Calculated properties

crystal; symmetry; theory; result
NiAg2CuIr3; Cm, monoclinic; r2SCAN; "average distance between Cu and its 12 nearest neighbours 2.718 Å; average distance between Ir and its 12 nearest neighbours 2.712 Å"
MgCu2Zn6; C2/m; PBEsol; average distance between Cu and its 12 nearest neighbours 2.697 Å
PtCu4Ag; C2/m, monoclinic; r2SCAN; "average distance between Cu and its 12 nearest neighbours 2.650 Å; average distance between Ag and its 12 nearest neighbours 2.680 Å"
Ir4CuNi3; Fmm2, orthorhombic; r2SCAN; average distance between Cu and its 12 nearest neighbours 2.623 Å
CoPt3Cu3Ni; C2; r2SCAN; average distance between Cu and its 12 nearest neighbours 2.647 Å
Ti3Rh3Pt3CuPd2; P-1, triclinic; r2SCAN; average distance between Cu and its 12 nearest neighbours 2.711 Å